First-principles data

Q: What does r2SCAN give for Ca1 Ni1 Y1 (space group Cmcm)?
A: The volume is 27.2 Å³/atom.

Task: estimate the r2SCAN, from the Fermi surface result for TiW8 (space group I4/mmm).
Answer: mean plasma frequency 5.76 eV

Task: estimate the r2SCAN result for Bi3 Ca7 N2 (space group Cmmm).
Answer: computed band gap 0.00 eV

Task: estimate the PET-MAD, on structures that it relaxed and DFT didn't result for the (11-20) surface plane of ordered Mg0.2Zn0.8O (space group P3m1) (remark: on (11−20), N next to Zn, H to O).
Answer: barrier to splitting adsorbed NH3 by a learned potential, which relaxed the structures 0.79 eV, transition-state energy for splitting NH3 by a learned potential, which relaxed the structures -0.70 eV and energy of NH3's fragments side by side by a learned potential, which relaxed the structures -0.70 eV